Simulation summary

[HSE] Al3Ni (Pmmm, orthorhombic): density of states within about 0.2 eV of the Fermi level = 0.335 states/eV per atom
[r²SCAN] LaNiAgGa (R3m), on the lattice of LaNiCuGa: density of states within about 0.2 eV of the Fermi level = 0.662 states/eV per atom, mean Fermi velocity = 3.992 10⁵ m/s
[GGA-PBEsol] Al2NiTi (P4/mmm, tetragonal): density of states within about 0.2 eV of the Fermi level = 0.601 states/eV per atom, mean Fermi velocity = 3.919 10⁵ m/s, shear modulus (Hill average) = 80.93 GPa, Young's modulus (Hill average) = 203.3 GPa, elastic constant C11 = 223.5 GPa, elastic constant C12 = 92.94 GPa
[MN15-L] ZrMg2N2 (P-3m1, trigonal): density of states within about 0.2 eV of the Fermi level = 0.233 states/eV per atom